Computed values

Calculations on the (10-11) surface of SmZr<sub>2</sub>N<sub>3</sub> (No. 164) with DFT-r2SCAN yield a surface energy of 1.82 J/m2.

Calculations on the (01-15) surface of AgRhS<sub>2</sub> (No. 166) with r²SCAN+rVV10 yield a surface energy of 0.92 J/m2.

With r²SCAN+rVV10, we obtain for the (101) surface of Na5WSbSe8 (P-4) a surface energy of 0.30 J/m2.

With DFT-r2SCAN, we obtain for the (112) surface of Ac<sub>3</sub>Ni<sub>4</sub>Rh<sub>2</sub>B<sub>6</sub>C<sub>3</sub> (No. 139) (no spin) a surface energy of 1.30 J/m2.

With DFT-r2SCAN, we obtain for the (10-2) surface of copper(II) metavanadate (No. 14) a surface energy of 0.60 J/m2.

Calculations on the (11-2) surface of Y<sub>8</sub>AlSi<sub>2</sub>O<sub>16</sub>(AsO<sub>4</sub>) (No. 1) with DFT-r2SCAN yield a surface energy of 1.15 J/m2.

Calculations on the (10-10) surface of Cu3Sn (P63/mmc) with DFT-r2SCAN yield a surface energy of 0.93 J/m2.

Calculations on a (100) slab of K₈PdI₆ (potassium palladium iodide) (Fm3̄m) with r²SCAN+rVV10 (remark: may be polar) yield a surface energy of 0.24 J/m2.

With DFT-r2SCAN, we obtain for the (0001) surface of KBa<sub>2</sub>Pt<sub>8</sub> (No. 156) a surface energy of 0.87 J/m2.

Calculations on the (0001) surface of CsScSe2 (P63/mmc) with r²SCAN+rVV10 yield a surface energy of 0.55 J/m2.

With r²SCAN+rVV10, we obtain for the (10-10) surface of Li<sub>2</sub>Ca<sub>6</sub>NiCu<sub>3</sub>As<sub>6</sub> (No. 189) (no spin) a surface energy of 1.00 J/m2.

With r²SCAN+rVV10, we obtain for the (01-1) surface of Cs<sub>4</sub>Bi<sub>2</sub>O<sub>5</sub> (No. 2) a surface energy of 0.31 J/m2.

Calculations on the (210) surface of Sc<sub>2</sub>TaN<sub>2</sub> (No. 129) with DFT-r2SCAN yield a surface energy of 1.89 J/m2.

Calculations on YBiSc₂(BO₃)₄(21̄1) surface (P1̄) with DFT-r2SCAN yield a surface energy of 0.88 J/m2.

With DFT-r2SCAN, we obtain for the (112) surface of perovskite cadmium hafnate a surface energy of 1.39 J/m2.

With DFT-r2SCAN, we obtain for the (20-23) surface of Nb<sub>9</sub>B<sub>2</sub>N<sub>8</sub> (No. 187) a surface energy of 2.69 J/m2.